Calculations on a 2D sheet of SnZnS2 in R3m, No. 160 (4-layer) with rev-vdW-DF2 yield an energy of cleavage of 0.32 J m⁻².

With PBE+D3(BJ), we obtain for a 2D sheet of GaSbTe3 in R3m, No. 160 (2-layer) an energy of cleavage of 0.52 J m⁻².

Calculations on a sheet of Mg2SnBr6 in C2/m (2 layers) with PET-OMat-S+D3(BJ) (machine-learned potential) yield an energy of cleavage of 0.20 J m⁻².

Calculations on a 2D sheet of SnPtSe4 in C2/m, No. 12 (1-layer slab) with PBE+D3(BJ) yield an energy of cleavage of 0.43 J m⁻².

Calculations on a 2D sheet of RuFeCl6 in R3, No. 146 (2-layer) with rev-vdW-DF2 (remark: doubtful) yield an energy of cleavage of 0.26 J m⁻².

With PBEsol+D3(BJ), we obtain for a 2D sheet of Bi3SbTe6 in Cm, No. 8 (2-layer) an energy of cleavage of 0.82 J m⁻².

With PET-OMat-S+D3(BJ) (machine-learned potential), we obtain for a 2D sheet of BiSb5Te9 in Cm, No. 8 (2-layer) an energy of cleavage of 0.38 J m⁻².

Calculations on a 2D sheet of InGaSe2 in Pm, No. 6 (2-layer) with PET-OMat-S+D3(BJ) (machine-learned potential) yield an energy of cleavage of 0.32 J m⁻².

Calculations on a 2D sheet of brucite-type H2FeO2 (3-layer) with vdW-DF yield an energy of cleavage of 0.50 J m⁻².

Calculations on a 2D sheet of YInSSe2 in R3m, No. 160 (2-layer) with PBE+D3(BJ) yield an energy of cleavage of 0.37 J m⁻².

With rev-vdW-DF2, we obtain for a sheet of H2NiO2 in P-3m1 (1 layer) an energy of cleavage of 0.54 J m⁻².

With PET-OMat-S+D3(BJ) (machine-learned potential), we obtain for a 2D sheet of HfSSe in P-3m1, No. 164 (2-layer) an energy of cleavage of 0.42 J m⁻².

Calculations on a 2D sheet of 2H epsilon-GaSe (3-layer) with SevenNet-l3i5+D3(BJ) (machine-learned potential) yield an energy of cleavage of 0.32 J m⁻².

With PBE+D3(BJ), we obtain for a 2D sheet of AuBiAsCl in R3m, No. 160 (4-layer) an energy of cleavage of 0.60 J m⁻².

With PET-OMAD-S+D3(BJ) (machine-learned potential), we obtain for a sheet of 3R-MoS2 in R3m (2 layers) an energy of cleavage of 0.91 J m⁻².

Calculations on a sheet of PbGeAs2 in Cm (2 layers) with MACE-MPA-0+D3(BJ) (machine-learned potential) yield an energy of cleavage of 0.65 J m⁻².

With PBE+D3(BJ), we obtain for a 2D sheet of MgZnI4 in P2/m, No. 10 (2-layer) an energy of cleavage of 0.23 J m⁻².

With PBE+D3(BJ), we obtain for a 2D sheet of ZrSnS4 in P2/m, No. 10 (1-layer slab) an energy of cleavage of 0.35 J m⁻².

With rev-vdW-DF2, we obtain for a 2D sheet of In2TeSe in C2/m, No. 12 (1-layer slab) an energy of cleavage of 0.35 J m⁻².

Calculations on a sheet of TiSn3S7Se in Cm (1 layer) with PET-OMat-S+D3(BJ) (machine-learned potential) yield an energy of cleavage of 0.35 J m⁻².

With PBE+D3(BJ), we obtain for a 2D sheet of MoSeTe in P63mc, No. 186 (3-layer) an energy of cleavage of 0.68 J m⁻².

With vdW-DF-cx, we obtain for a sheet of GeSb2SeTe3 in R3m (1 layer) an energy of cleavage of 0.44 J m⁻².

With rVV10, we obtain for a 2D sheet of ZnI2 in P42/nmc, No. 137 (2-layer) an energy of cleavage of 0.28 J m⁻².

With DFT (LDA), we obtain for a 2D sheet of 2H-WSSe in P63mc, No. 186 (2-layer) an energy of cleavage of 0.25 J m⁻².

With PET-MAD-S 1.6+D3(BJ) (machine-learned potential), we obtain for a sheet of YLuCl6 in C2 (1 layer) an energy of cleavage of 0.16 J m⁻².

With rev-vdW-DF2, we obtain for a 2D sheet of FeCl2 in R-3m, No. 166 (2-layer) an energy of cleavage of 0.24 J m⁻².

Calculations on a 2D sheet of orthorhombic GeS in Pnma, No. 62 (2-layer) with rev-vdW-DF2 yield an energy of cleavage of 0.53 J m⁻².

Calculations on a sheet of ReSTe in R3m (3 layers) with r2SCAN+rVV10+SOC yield an energy of cleavage of 0.45 J m⁻².

Calculations on a 2D sheet of Sb4Se3Te3 in Pm, No. 6 (2-layer) with SevenNet-0+D3(BJ) (machine-learned potential) yield an energy of cleavage of 0.49 J m⁻².

With PBE+D3(BJ), we obtain for a 2D sheet of Sb2Se3 in Pnma, No. 62 (3-layer) an energy of cleavage of 0.55 J m⁻².

Calculations on a 2D sheet of Hg2PBr in R3m, No. 160 (2-layer) with DFT (LDA) yield an energy of cleavage of 0.24 J m⁻².

Calculations on a 2D sheet of orthorhombic GeSe (3-layer) with DFT (LDA) (remark: doubtful) yield an energy of cleavage of 0.40 J m⁻².